| Compound | System | Theory | Remark | Result |
|---|---|---|---|---|
| α-cristobalite SiO2(101) with 4.9 single silanols per nm² | etch step (*O)2SiF2 + PF3(g) → (*O)SiF3 + *OPF2 (PF3 breaking the Si-O back bond; once the site has reacted with 1 HF), 1.63 nm² cell | rev-vdW-DF2//r²SCAN+rVV10 | not checked against measurements | adsorption energy before reaction (negative if bound) -0.24 eV; reaction energy (from the separated reactants to the product) 0.49 eV; reaction energy (from the separated reactants to the product, at the best site found) 0.18 eV |
| Si(100) 2×1 with both atoms of every dimer bearing one F | etch step F2(g) → F (on a further Si) + F (on a further Si and a further Si), with the surface's Si-Si parted (the first reaction of F2 near the Si-Si back bond of (*Si)SiF3; once the site has reacted with 2 F2), surface area of 1.18 nm² per cell | RPBE//r²SCAN+rVV10 | not checked against measurements | adsorption energy before reaction (negative if bound) 0.12 eV; reaction energy (from the separated reactants to the product) -4.74 eV |